Simulation summary

Mg4SnGeO8 in #216
functional: HSE06 hybrid DFT
energy relative to the composition-weighted average of Mg2GeO4 and Mg2SnO4 in their Fd-3m forms: 11.99 meV per atom